Simulation summary

Crystal & Case & Theory & Remark & ⁶⁷Zn C_Q [MHz] \\
\hline
amorphous Ga-Zn oxide (Ga:Zn = 1:2) & Zn atom (bonded to 4 O; 3.41 Å from the defect) at interstitial H (charge +1; as a hydroxyl; nearest metals Ga at 2.5 Å, Zn at 2.5 Å, Zn at 2.8 Å, Ga at 3.0 Å and Zn at 3.3 Å) & HSE06 on r²SCAN geometries & such values missed their lab check; a learned potential made the glass; includes a lasting rearrangement of the glass & 40.3 \\
amorphous In-Zn-O with In:Zn = 1:2 & Zn atom (bonded to 3 O; to 4 O without the defect; 1.64 Å from the defect) at an O vacancy (charge 0; the missing O was bonded to 1 In and 2 Zn; nearest metals Zn at 1.6 Å, Zn at 1.6 Å, In at 1.9 Å, Zn at 3.3 Å and Zn at 3.4 Å) & HSE06 on r²SCAN geometries & such values missed their lab check; a learned potential made the glass & 19.7 \\
amorphous Ga-Zn-O with Ga:Zn = 1:5 & Zn atom (bonded to 4 O; 3.88 Å from the defect) at an O vacancy holding one H (charge -1; as H on metal; the missing O was bonded to 1 Ga and 3 Zn; nearest metals Ga at 1.6 Å, Zn at 1.8 Å, Zn at 2.1 Å, Zn at 2.7 Å and Ga at 3.2 Å) & LAK on r²SCAN geometries & such values missed their lab check; a learned potential made the glass; metals trap two of the electrons, and in HSE06 such forms are almost never as stable as charge +1 & 17.6 \\
a-InGaZnO (In:Ga:Zn = 1:3:6) & Zn atom (bonded to 4 O; 3.65 Å from the defect) at an O vacancy holding one H (charge +1; as H on metal; the missing O was bonded to 4 Zn; nearest metals Zn at 1.8 Å, Zn at 2.1 Å, Zn at 2.7 Å, Zn at 2.8 Å and Ga at 3.5 Å) & LAK on r²SCAN geometries & such values missed their lab check; a learned potential made the glass & 25.6 \\